Calculated properties

When Ba2ZnSi2O7 (C2/c) is measured, the density is 4.75 g/cm³ (Eu-doped). DFT-r2SCAN gives Ba2ZnSi2O7 in P-421m a density of 4.62 g/cm³, an energy above competing phases of -14 meV/atom and a cohesive energy of 5.87 eV/atom.

DFT-r2SCAN predicts that Fe14ZnGe in Cmmm has a density of 7.99 g/cm³, an energy above competing phases of 23 meV/atom, a cohesive energy of 4.43 eV/atom and a states at Fermi level of 0.47 per eV per atom.

DFT-r2SCAN gives Fe6Ge2Si in P-62m a density of 7.72 g/cm³, an energy above competing phases of 53 meV/atom, a cohesive energy of 4.57 eV/atom and a states at Fermi level of 0.33 per eV per atom.

Measurements on CuV2S4 (Fd-3m) find a density of 4.12 g/cm³ (spinel, X-ray density). DFT-r2SCAN gives CuV2S4 in Fd-3m a density of 4.07 g/cm³, an energy above competing phases of 20 meV/atom, a cohesive energy of 4.58 eV/atom and a states at Fermi level of 0.53 per eV per atom.

r2SCAN+rVV10 gives ordered Mg0.5Zn0.5Se in P-4m2 a density of 4.25 g/cm³, an energy above competing phases of 30 meV/atom and a cohesive energy of 3.35 eV/atom.

r2SCAN+D4 gives MoBrCl3 in C2/m a density of 3.79 g/cm³ and an energy above competing phases of 18 meV/atom.

DFT-r2SCAN predicts that LiAgF2 in C2/m has a density of 5.61 g/cm³ and a cohesive energy of 3.69 eV/atom.

Measurements on MgS (Fm-3m) find a cohesive energy of 185 kcal/mol (six-coordinate structure). Measurements on MgS (cubic, Fm-3m) find a density of 2.68 g/cm³ (298 K). DFT-r2SCAN gives wurtzite MgS in P63mc a density of 2.06 g/cm³ and a cohesive energy of 3.99 eV/atom.

DFT-r2SCAN predicts that Ba3Si4P6 in P21/m has a density of 3.72 g/cm³, an energy above competing phases of -2 meV/atom and a cohesive energy of 4.29 eV/atom.

DFT-r2SCAN gives Hf2Zn in I4/mmm a density of 12.02 g/cm³, an energy above competing phases of -14 meV/atom, a cohesive energy of 4.98 eV/atom and a states at Fermi level of 0.67 per eV per atom.

Measurements on SrO (Fm-3m) find a density of 5.1 g/cm³ (cubic, 298 K) and a cohesive energy of 5.199 eV per atom (atomization energy per formula unit). DFT-r2SCAN predicts that rock-salt SrO in Fm-3m has a density of 5.01 g/cm³, an energy above competing phases of -830 meV/atom and a cohesive energy of 5.29 eV/atom.

DFT-r2SCAN predicts that WIr2 in Pnma has a density of 21.50 g/cm³, an energy above competing phases of -22 meV/atom, a cohesive energy of 7.77 eV/atom and a states at Fermi level of 0.25 per eV per atom.

DFT-r2SCAN gives BaAg6As2 in P4/mmm a density of 8.19 g/cm³, an energy above competing phases of 24 meV/atom, a cohesive energy of 3.08 eV/atom and a states at Fermi level of 0.25 per eV per atom.

r2SCAN+rVV10 gives LaPd2Ga3 in P6/mmm a density of 8.58 g/cm³, an energy above competing phases of 17 meV/atom, a cohesive energy of 4.51 eV/atom and a states at Fermi level of 0.38 per eV per atom.

Experiment gives Cu2CdSiTe4 (I-42m) a density of 5.86 g/cm³ (stannite, 300 K, X-ray). r2SCAN+rVV10 gives stannite Cu2CdSiTe4 in I-42m a density of 5.86 g/cm³, an energy above competing phases of 8 meV/atom and a cohesive energy of 3.26 eV/atom.

r2SCAN+rVV10 predicts that MnFe2B4 in Immm (spin-unpolarized) has a density of 6.67 g/cm³, a cohesive energy of 5.62 eV/atom and a states at Fermi level of 0.587 per eV per atom.

r2SCAN+U predicts that V4O7 in P-1 has a density of 4.69 g/cm³ and an energy above competing phases of -2 meV/atom.

DFT-r2SCAN predicts that Li8Sb2Te in Immm has a density of 3.35 g/cm³, an energy above competing phases of 23 meV/atom and a cohesive energy of 2.66 eV/atom.

DFT-r2SCAN gives TaVMo in Imma a density of 11.40 g/cm³, an energy above competing phases of 33 meV/atom, a cohesive energy of 6.24 eV/atom and a states at Fermi level of 0.44 per eV per atom.

DFT-r2SCAN gives FeRh5Al6 in Immm a density of 7.85 g/cm³, an energy above competing phases of 2 meV/atom, a cohesive energy of 5.46 eV/atom and a states at Fermi level of 0.18 per eV per atom.

DFT-r2SCAN gives LiCu2P2 in I4/mmm a density of 4.61 g/cm³, an energy above competing phases of -22 meV/atom, a cohesive energy of 3.62 eV/atom and a states at Fermi level of 0.18 per eV per atom.

DFT-r2SCAN predicts that α-Ga4GeO8 has a density of 5.65 g/cm³, an energy above competing phases of 1 meV/atom and a cohesive energy of 4.94 eV/atom.

DFT-r2SCAN gives scheelite-type NaYMo2O8 in I-4 a density of 4.74 g/cm³, an energy above competing phases of -29 meV/atom and a cohesive energy of 5.89 eV/atom.

DFT-r2SCAN gives Rb2CrSe3 in Cmcm a density of 4.07 g/cm³, an energy above competing phases of 60 meV/atom, a cohesive energy of 3.13 eV/atom and a states at Fermi level of 0.41 per eV per atom.

Experimentally, Te4O9 (R-3) has a density of 5.9 g/cm³ (single crystal). r2SCAN+rVV10 predicts that Te4O9 in R-3 has a density of 5.98 g/cm³, an energy above competing phases of -6 meV/atom and a cohesive energy of 3.84 eV/atom.

r2SCAN+rVV10 gives Sr2(O2)F2 in C2/m a density of 4.38 g/cm³ and a cohesive energy of 5.11 eV/atom.

DFT-r2SCAN predicts that Sr2(CN2)F2 in P-3m1 has a density of 3.57 g/cm³, an energy above competing phases of 7 meV/atom and a cohesive energy of 5.59 eV/atom.

DFT-r2SCAN gives LaCoC2 in Amm2 a density of 6.77 g/cm³, an energy above competing phases of 21 meV/atom, a cohesive energy of 6.26 eV/atom and a states at Fermi level of 0.30 per eV per atom.

DFT-r2SCAN predicts that Al2Zr5N3 in R-3m has a density of 5.92 g/cm³, an energy above competing phases of 50 meV/atom, a cohesive energy of 6.35 eV/atom and a states at Fermi level of 0.38 per eV per atom.

DFT-r2SCAN predicts that K3SbS4 in I-43m has a density of 2.62 g/cm³, an energy above competing phases of 7 meV/atom and a cohesive energy of 3.18 eV/atom.

DFT-r2SCAN predicts that CoGa2Al6 in P-62m has a density of 4.25 g/cm³, an energy above competing phases of 54 meV/atom, a cohesive energy of 3.67 eV/atom and a states at Fermi level of 0.26 per eV per atom.

r2SCAN+rVV10 predicts that TeS2 in R-3m has a density of 4.25 g/cm³, an energy above competing phases of 89 meV/atom and a cohesive energy of 2.80 eV/atom.